We ran r2SCAN+rVV10 on monolayer MoS2 with 2.9 H per nm² adsorbed (simulation cell with a 1.40 nm² cross-section parallel to the surface) (remark: from a provisional projection) and found that its initial-state average ICOHP of the back bonds to Mo left unbroken, for surface S that gains 1 added H neighbors is -3.46 eV and its avg. ICOHP (S–Mo back bonds, intact), after modification, surface S bound to 1 added H is -2.05 eV.